DFT results

formula, space group, system, method, result
BeCdHgSe3, P3m1, -, GGA-PBEsol, lowest q = 0 optical phonon frequency ν_opt (minus sign if imaginary) 24.62 cm^-1
SnHgSr2, Fm-3m, -, PET-OMAD-S (machine-learned potential), volume 31 Å3/atom
Hf4TiCr, Amm2, -, r²SCAN, crystallographic density Dx 11.49 g/cm³; mean nearest-neighbour (NN) spacing 2.793 Å; lattice constant a 3.270 Å; b-axis length 4.821 Å; c 14.92 Å; mean distance d_avg of the 8 nearest atoms from the Cr site 2.766 Å
Al2In2As3Sb, Fmm2, on the lattice of In2Ga2As3Sb, HSE, theoretical Eg^dir 1.160 eV
ZnCN2, P6_3/mmc, -, HSE, formation enthalpy 0.0 eV per atom
HSbSe2, C2/m, -, r²SCAN+D3(BJ), formation enthalpy -0.2 eV per atom
C52H46S4, P-1, -, HSE06+D3, crystallographic density Dx 1.227 g/cm³; mean nearest-neighbour (NN) spacing 1.151 Å; lattice constant a 8.957 Å; b-axis length 9.853 Å; c 12.42 Å; mean first-shell distance at the S site 1.647 Å
AlNiNbTa, F-43m, -, r²SCAN, crystallographic density Dx 9.679 g/cm³; mean nearest-neighbour (NN) spacing 2.716 Å; lattice constant a 6.272 Å; mean distance d_avg of the 8 nearest atoms from the Nb site 2.716 Å